We ran HSE06 (relaxed in HSE06) on substitutional F at the O site in amorphous InGaZnO<sub>4</sub> (E<sub>F</sub> at the conduction band edge, referenced to half the total energies of F<sub>2</sub> and O<sub>2</sub>) (remark: a learned potential made the glass; not checked against measurements; some sites trap no further electrons) and found that its σ(E<sub>f</sub>) over sites, q = +1 is 0.32 eV.